At the r2SCAN+D3(BJ)+SOC level, HgTe (space group F-43m) (+1.5% biaxial strain in the (110) plane) shows an energy relative to the unstrained cell of 3.224 meV/atom and a mean in-plane stress, positive in tension of 1.008 GPa.
According to MACE-MPA-0 (machine-learned potential), tetragonal MgNiO2 (space group I41/amd) ((001) in-plane biaxial strain of -1%) (remark: not the ground state) has an energy relative to the unstrained cell of 1.720 meV/atom and a mean in-plane stress, positive in tension of -2.912 GPa.
According to PET-OMAD-S (machine-learned potential), monoclinic Li2PtO3 (space group C2/m) (+2.25% strain along the [100] axis, no transverse cell relaxation) has an energy relative to the unstrained cell of 2.940 meV/atom and a uniaxial stress, positive in tension of 4.541 GPa.
At the DFT-PBEsol level, rhombohedral ordered HgSe0.5Te0.5 (space group R3m) ((11-20) in-plane biaxial strain of +3%) shows an energy relative to the unstrained cell of 12.13 meV/atom and a mean in-plane stress, positive in tension of 2.055 GPa.
At the DFT-HSE06 level, rocksalt ZrN (under +4.5% shear between [001] and [110]) (remark: doubtful) shows an energy relative to the unstrained cell of 8.441 meV/atom.
At the DFT (LDA) level, rhombohedral Rb3NbSeTe3 (space group R3m) ((0001) in-plane biaxial strain of +2.4%) shows an energy relative to the unstrained cell of 2.847 meV/atom and a mean in-plane stress, positive in tension of 0.553 GPa.
At the PET-MAD-S 1.6 (machine-learned potential) level, trigonal Ca3S2Se (space group P-3m1) (-3.6% biaxial (10-10) strain at constant perpendicular cell length) shows an energy relative to the unstrained cell of 28.83 meV/atom and a mean in-plane stress, positive in tension of -5.733 GPa.
At the DFT-r2SCAN level, tetragonal NaAg4Cl5 (space group I4/mmm) (+1.5% strain applied along the [001] axis) shows an energy relative to the unstrained cell of 0.633 meV/atom and a uniaxial stress, positive in tension of 0.621 GPa.
According to DFT-r2SCAN, monoclinic Ag2SiSe3 (space group P21/c) (-1.2% strain applied along the [010] axis) has an energy relative to the unstrained cell of 0.439 meV/atom and a uniaxial stress, positive in tension of -0.486 GPa.
According to PET-OMat-S (machine-learned potential), trigonal GaAl5N6 (space group P3m1) (-1% strain applied along the [0001] axis) has an energy relative to the unstrained cell of 1.373 meV/atom and a uniaxial stress, positive in tension of -4.006 GPa.
At the EAM (force field) level, tetragonal Pt2AgAu5 (space group I4/mmm) (-3% strain along the [110] axis, no transverse cell relaxation) shows an energy relative to the unstrained cell of 10.10 meV/atom and a uniaxial stress, positive in tension of -6.982 GPa.
At the DFT-r2SCAN level, trigonal BaSr2ZnSi2O8 (space group P-3m1) ((11-20) in-plane biaxial strain of -1.5%) shows an energy relative to the unstrained cell of 4.474 meV/atom and a mean in-plane stress, positive in tension of -3.737 GPa.